DFT results

When Ir7Ni (Fm-3m) (+1.5% uniaxial strain along [110]) is calculated with PBEsol, the density of states within about 0.2 eV of the Fermi energy is 1.119 states/eV per atom, the spin polarisation near the Fermi level is 1.78 %, the highest spin moment of any atom is 0.870 Bohr magnetons, the ΔE vs. the undeformed cell is 5.070 meV atom⁻¹ and the uniaxial normal stress (compression negative) is 7.757 GPa.

When Sn5Pb3Si2 (Imm2, No. 44) (-4.5% biaxial strain in the (010) plane) is calculated with SCAN, the density of states within about 0.2 eV of the Fermi energy is 0.170 states/eV per atom and the mean in-plane normal stress in the tension-positive convention is -3.390 GPa.